CsSc2ThAsTe3 in R3m (temperature: 1300, phases: crystal) was studied in DFT-r2SCAN, where its DFT-MD volume of the crystalline solid at 1300 K equals 32.93 Å3/atom.